Simulation summary

Na4Ni5Nb2O12 (sodium nickel niobium oxide) (space group P2)
functional: r2SCAN+U
enthalpy of formation: -1.93 eV/atom

NdNiSb2 (neodymium nickel antimonide) (space group P4/nmm)
functional: r²SCAN
enthalpy of formation: -0.80 eV/atom